DFT results

[r²SCAN] Co substituting for Si at the coincidence interface of tetragonal MoSi₂(110) with Ti-terminated TiN(111), solute at its lowest-energy site, one per 0.71 nm², with TiN strained 0.9% and 0.6% to fit a 4:9 surface-cell match at 0.1° rotation (remark: an idealized interface, with no sites tried inside the TiN): Voronoi cell volume of the Co solute = 14.0 Å³
[r²SCAN] Co substituting for Si at the coincidence interface of tetragonal WSi2(110) with Ti-terminated TiN(111), most stable site, one solute atom per 0.71 nm², matched at 4:9 surface cells, rotated by 0.2°, TiN strained by 1.2% and 0.4% (remark: an idealized interface, with no sites tried inside the TiN; may not be fully relaxed): Voronoi cell volume of the Co solute = 14.0 Å³